Compound; Symmetry; System; Method; Computed smallest direct gap [eV]
rhombohedral H2ZrTeO6; R-3, No. 148; -; PBE; 2.828
trigonal HfSSe; P3m1, No. 156; +1% biaxial strain in the (0001) plane, other dimensions held; PBE0@PBE; 3.254